Relaxed structures from a DFT study of W on Hf's site next to interstitial H in HfZrO4 (Pc); polar orthorhombic phase, Hf and Zr in alternate (001) planes

They can include metastable forms, forms that only their symmetry keeps from distorting, and reference structures, such as a clean host or a free molecule. Many lattices were held, and may come from another functional. Learned potentials proposed many of the starting structures, and made any amorphous part.

A supercell with the defect (1 H, 15 Hf, 64 O, 1 W and 16 Zr atoms, charge +1, net moment 2 μB), relaxed in r2SCAN:
97
Lattice="10.5309 0 -0.0159 -0.0154 5.0511 10.1562 5.2654 -10.1022 -0.008" pbc="T T T"
Hf 8.075 -6.226 -0.01
Hf 13.341 -6.226 -0.013
Hf 5.432 -3.89 -0.001
Hf 2.812 -1.179 0.007
O 6.68 -5.249 1.25
O 9.315 -4.862 1.244
O 6.67 -0.225 1.222
O 9.311 0.178 1.233
O 11.944 -5.248 1.252
O 4.047 -4.874 1.276
O 1.412 -0.196 1.26
O 4.051 0.188 1.271
O 11.229 -7.955 1.828
O 5.944 -7.946 1.82
O 8.597 -7.215 1.813
O 13.856 -7.236 1.791
O 5.945 -2.897 1.82
O 11.211 -2.896 1.808
O 3.318 -2.166 1.829
O 8.586 -2.161 1.795
Zr 7.745 1.13 2.402
Zr 10.383 -6.231 2.521
Zr 7.742 -3.877 2.512
Zr 13.005 -3.879 2.523
Zr 5.103 -1.189 2.548
Zr 10.376 -1.196 2.532
Zr 2.467 1.182 2.532
Zr 5.098 -6.245 2.554
O 11.827 -5.29 3.832
O 6.517 -5.235 3.805
O 9.161 -4.853 3.801
O 3.894 -4.823 3.839
O 1.213 -0.181 3.82
O 6.485 -0.116 3.798
O 3.832 0.191 3.831
O 9.088 0.243 3.808
O 12.434 -2.864 4.344
O 7.175 -2.84 4.338
O 7.176 -7.894 4.358
O 9.857 -7.24 4.364
O 15.048 -7.199 4.398
O 4.552 -2.161 4.389
O 9.811 -2.17 4.365
O 7.259 2.208 4.461
H 7.999 1.65 4.76
Hf 8.088 -6.21 5.064
W 13.409 -6.078 5.131
Hf 5.47 -3.857 5.061
Hf 10.718 -3.885 5.064
Hf 2.784 -1.181 5.082
Hf 8.071 -1.175 5.066
Hf 5.36 1.14 5.105
Hf 10.729 1.192 5.07
O 6.684 -5.236 6.323
O 11.946 -5.238 6.329
O 9.317 -4.858 6.331
O 14.562 -4.81 6.319
O 6.677 -0.179 6.32
O 11.935 -0.175 6.325
O 9.297 0.225 6.318
O 4.031 0.182 6.351
O 8.552 2.928 6.813
O 5.946 -2.891 6.892
O 11.202 -2.882 6.881
O 3.293 -2.147 6.911
O 8.568 -2.15 6.88
O 5.923 2.142 6.909
O 0.674 2.168 6.909
O 3.307 2.882 6.881
Zr 10.362 -6.246 7.608
Zr 15.641 -6.223 7.59
Zr 7.74 -3.868 7.612
Zr 12.983 -3.849 7.623
Zr 5.095 -1.195 7.624
Zr 10.353 -1.171 7.597
Zr 2.46 1.188 7.635
Zr 7.716 1.189 7.622
O 6.483 -5.245 8.883
O 11.738 -5.237 8.873
O 9.109 -4.867 8.892
O 14.384 -4.867 8.867
O 6.483 -0.191 8.884
O 11.742 -0.197 8.884
O 3.847 0.189 8.906
O 9.107 0.185 8.88
O 7.164 -2.868 9.445
O 4.528 -2.195 9.438
O 9.795 -2.193 9.427
O 7.153 2.183 9.434
O 9.782 2.841 9.39
O 4.525 2.855 9.448
O 12.428 -2.878 9.466
O 1.892 2.185 9.46
Hf 5.434 -3.881 10.143
Hf 10.669 -3.887 10.134
Hf 10.687 1.164 10.135
Hf 8.064 3.861 10.118

A supercell with the defect (1 H, 15 Hf, 64 O, 1 W and 16 Zr atoms, charge +1, net moment 2 μB), relaxed in HSE06:
97
Lattice="10.5309 0 -0.0159 -0.0154 5.0511 10.1562 5.2654 -10.1022 -0.008" pbc="T T T"
Hf 5.45 -8.926 -0.002
Hf 10.684 -8.933 -0.013
Hf 8.077 -6.23 -0.001
Hf 13.341 -6.232 -0.002
Hf 5.432 -3.885 0.008
Hf 10.701 -3.88 -0.01
Hf 2.812 -1.184 0.019
O 6.684 -0.213 1.226
O 9.32 0.169 1.243
O 6.694 -5.236 1.255
O 11.955 -5.237 1.26
O 4.059 -4.885 1.284
O 9.327 -4.874 1.251
O 1.425 -0.184 1.268
O 4.063 0.177 1.279
O 5.959 -7.928 1.808
O 11.245 -7.94 1.817
O 13.871 -7.251 1.779
O 8.612 -7.231 1.799
O 5.959 -2.88 1.806
O 11.224 -2.879 1.796
O 3.332 -2.183 1.817
O 8.601 -2.179 1.779
Zr 7.744 1.129 2.408
Zr 10.381 -6.234 2.53
Zr 7.739 -3.875 2.52
Zr 13.003 -3.878 2.533
Zr 10.372 -1.2 2.543
Zr 2.465 1.185 2.543
Zr 5.097 -6.246 2.564
Zr 5.099 -1.192 2.558
O 11.817 -5.277 3.835
O 6.504 -5.222 3.807
O 9.149 -4.865 3.804
O 3.882 -4.835 3.841
O 1.197 -0.168 3.824
O 6.466 -0.103 3.796
O 3.817 0.18 3.836
O 9.072 0.23 3.811
O 7.169 -7.883 4.343
O 9.85 -7.251 4.349
O 12.425 -2.853 4.329
O 7.164 -2.828 4.321
O 9.802 -2.182 4.349
O 15.043 -7.206 4.385
O 4.542 -2.171 4.375
O 7.258 2.213 4.452
H 7.992 1.656 4.756
Hf 8.088 -6.214 5.074
W 13.41 -6.083 5.141
Hf 5.468 -3.851 5.068
Hf 10.719 -3.883 5.075
Hf 2.783 -1.186 5.093
Hf 8.071 -1.181 5.077
Hf 5.358 1.141 5.115
Hf 10.73 1.2 5.082
O 6.695 -5.223 6.33
O 11.959 -5.227 6.334
O 9.329 -4.87 6.339
O 14.571 -4.822 6.322
O 6.689 -0.167 6.324
O 11.947 -0.161 6.333
O 9.31 0.214 6.325
O 4.043 0.17 6.359
O 8.563 2.917 6.803
O 5.958 -2.874 6.878
O 11.215 -2.864 6.866
O 3.305 -2.162 6.9
O 8.581 -2.165 6.868
O 0.686 2.187 6.899
O 5.934 2.155 6.899
O 3.319 2.865 6.868
Zr 10.357 -6.252 7.618
Zr 15.635 -6.22 7.599
Zr 7.736 -3.865 7.623
Zr 12.978 -3.846 7.631
Zr 5.091 -1.199 7.635
Zr 10.35 -1.17 7.606
Zr 2.456 1.191 7.648
Zr 7.712 1.191 7.627
O 6.467 -5.232 8.886
O 11.721 -5.224 8.874
O 9.094 -4.878 8.897
O 14.368 -4.879 8.87
O 6.468 -0.179 8.885
O 11.727 -0.184 8.888
O 3.832 0.176 8.91
O 9.092 0.174 8.882
O 7.155 -2.856 9.43
O 4.52 -2.206 9.425
O 9.787 -2.204 9.41
O 1.885 2.196 9.447
O 7.145 2.194 9.416
O 4.516 2.844 9.433
O 9.775 2.832 9.375
O 12.42 -2.867 9.45
Hf 8.064 3.855 10.126

A supercell with the defect (1 H, 15 Hf, 64 O, 1 W and 16 Zr atoms, charge +1, net moment 2 μB), relaxed in PBEsol:
97
Lattice="10.5309 0 -0.0159 -0.0154 5.0511 10.1562 5.2654 -10.1022 -0.008" pbc="T T T"
Hf 8.075 -6.226 -0.011
Hf 13.341 -6.229 -0.015
Hf 5.432 -3.891 -0.001
Hf 2.812 -1.181 0.007
O 6.667 -0.227 1.228
O 9.31 0.175 1.242
O 6.678 -5.249 1.258
O 11.942 -5.247 1.26
O 4.045 -4.876 1.286
O 9.313 -4.863 1.251
O 1.412 -0.195 1.268
O 4.051 0.188 1.279
O 5.948 -7.941 1.818
O 11.234 -7.95 1.823
O 8.603 -7.219 1.811
O 13.862 -7.243 1.785
O 5.949 -2.893 1.817
O 11.215 -2.89 1.803
O 3.323 -2.171 1.827
O 8.591 -2.166 1.791
Zr 7.74 1.128 2.4
Zr 10.38 -6.23 2.52
Zr 7.737 -3.878 2.511
Zr 13.002 -3.881 2.523
Zr 5.101 -1.187 2.548
Zr 10.374 -1.196 2.532
Zr 2.464 1.18 2.532
Zr 5.092 -6.244 2.556
O 11.831 -5.298 3.839
O 6.515 -5.234 3.809
O 9.161 -4.851 3.804
O 3.893 -4.817 3.848
O 1.21 -0.181 3.824
O 6.484 -0.111 3.802
O 3.829 0.193 3.835
O 9.083 0.251 3.816
O 12.433 -2.866 4.335
O 7.175 -2.84 4.331
O 7.174 -7.894 4.352
O 9.857 -7.237 4.359
O 15.043 -7.19 4.4
O 4.553 -2.157 4.385
O 9.811 -2.167 4.36
O 7.264 2.215 4.46
H 8.024 1.643 4.742
Hf 8.089 -6.209 5.063
W 13.411 -6.076 5.13
Hf 5.473 -3.855 5.06
Hf 10.721 -3.887 5.063
Hf 2.786 -1.181 5.082
Hf 8.072 -1.174 5.068
Hf 5.363 1.144 5.107
Hf 10.73 1.194 5.071
O 11.943 -5.251 6.333
O 6.683 -5.234 6.331
O 9.316 -4.858 6.339
O 14.559 -4.811 6.326
O 6.678 -0.179 6.33
O 11.935 -0.173 6.332
O 9.299 0.223 6.329
O 4.031 0.181 6.359
O 8.552 2.927 6.793
O 5.95 -2.887 6.889
O 11.208 -2.88 6.874
O 3.297 -2.152 6.907
O 8.573 -2.155 6.878
O 5.924 2.143 6.91
O 0.678 2.173 6.907
O 3.31 2.878 6.878
Zr 10.357 -6.245 7.609
Zr 15.637 -6.22 7.587
Zr 7.737 -3.869 7.613
Zr 12.98 -3.855 7.617
Zr 5.093 -1.193 7.622
Zr 10.351 -1.171 7.596
Zr 2.458 1.187 7.635
Zr 7.714 1.19 7.619
O 6.478 -5.246 8.886
O 11.735 -5.237 8.875
O 9.106 -4.867 8.896
O 14.381 -4.867 8.871
O 6.481 -0.191 8.887
O 11.739 -0.198 8.888
O 3.844 0.188 8.91
O 9.105 0.184 8.883
O 7.163 -2.871 9.44
O 4.528 -2.192 9.432
O 9.794 -2.192 9.419
O 7.153 2.18 9.429
O 9.778 2.84 9.377
O 4.524 2.856 9.443
O 12.428 -2.882 9.456
O 1.891 2.182 9.454
Hf 5.434 -3.88 10.143
Hf 10.669 -3.887 10.133
Hf 10.686 1.163 10.133
Hf 8.064 3.86 10.117

A supercell with the defect (1 H, 15 Hf, 64 O, 1 W and 16 Zr atoms, charge +1, net moment 2 μB), relaxed in RPBE:
97
Lattice="10.5309 0 -0.0159 -0.0154 5.0511 10.1562 5.2654 -10.1022 -0.008" pbc="T T T"
Hf 2.812 -1.179 -0.003
O 6.663 -5.266 1.248
O 11.929 -5.262 1.248
O 9.3 -4.851 1.24
O 6.654 -0.24 1.221
O 9.299 0.185 1.227
O 4.031 -4.863 1.273
O 1.397 -0.211 1.257
O 4.036 0.199 1.267
O 5.932 -7.958 1.839
O 11.216 -7.966 1.845
O 8.587 -7.204 1.833
O 13.847 -7.228 1.804
O 5.933 -2.909 1.84
O 11.199 -2.908 1.826
O 3.308 -2.156 1.849
O 8.574 -2.151 1.815
Zr 7.739 1.129 2.393
Zr 5.091 -6.243 2.545
Zr 10.38 -6.229 2.512
Zr 7.737 -3.883 2.499
Zr 13 -3.885 2.512
Zr 5.1 -1.186 2.538
Zr 10.372 -1.194 2.522
Zr 2.463 1.177 2.52
O 6.526 -5.251 3.796
O 11.839 -5.307 3.823
O 3.903 -4.806 3.83
O 9.171 -4.837 3.791
O 1.223 -0.196 3.81
O 6.499 -0.128 3.792
O 3.842 0.206 3.819
O 9.099 0.262 3.798
O 7.193 -7.915 4.372
O 9.873 -7.218 4.38
O 15.062 -7.176 4.414
O 7.197 -2.863 4.351
O 12.452 -2.884 4.355
O 4.573 -2.136 4.407
O 9.83 -2.147 4.381
O 7.27 2.203 4.465
H 8.018 1.639 4.756
Hf 8.088 -6.209 5.053
W 13.41 -6.073 5.125
Hf 5.473 -3.857 5.051
Hf 10.719 -3.886 5.054
Hf 2.784 -1.18 5.072
Hf 8.07 -1.172 5.056
Hf 5.361 1.141 5.095
Hf 10.729 1.191 5.059
O 11.927 -5.258 6.324
O 6.668 -5.249 6.319
O 9.301 -4.844 6.327
O 14.548 -4.793 6.317
O 6.662 -0.191 6.32
O 11.918 -0.188 6.321
O 4.015 0.196 6.347
O 9.28 0.239 6.314
O 8.541 2.94 6.823
O 5.936 -2.903 6.91
O 11.191 -2.894 6.899
O 3.281 -2.135 6.931
O 8.556 -2.139 6.899
O 5.913 2.13 6.928
O 0.662 2.155 6.928
O 3.295 2.894 6.902
Zr 10.356 -6.242 7.597
Zr 15.637 -6.219 7.577
Zr 7.737 -3.873 7.601
Zr 12.978 -3.854 7.611
Zr 5.092 -1.191 7.611
Zr 10.349 -1.167 7.584
Zr 2.456 1.184 7.625
Zr 7.713 1.185 7.613
O 6.494 -5.263 8.873
O 11.749 -5.255 8.864
O 9.12 -4.854 8.881
O 14.395 -4.852 8.856
O 6.494 -0.209 8.875
O 11.753 -0.215 8.874
O 3.858 0.203 8.895
O 9.118 0.198 8.87
O 9.815 -2.172 9.44
O 9.8 2.86 9.4
O 7.185 -2.893 9.461
O 12.449 -2.904 9.479
O 4.549 -2.173 9.45
O 1.912 2.161 9.475
O 7.174 2.158 9.451
O 4.545 2.876 9.463
Hf 5.434 -3.883 10.132
Hf 10.67 -3.889 10.125
Hf 8.06 -1.175 10.136
Hf 13.327 -1.176 10.131
Hf 5.417 1.158 10.146
Hf 10.687 1.161 10.125
Hf 8.064 3.863 10.109
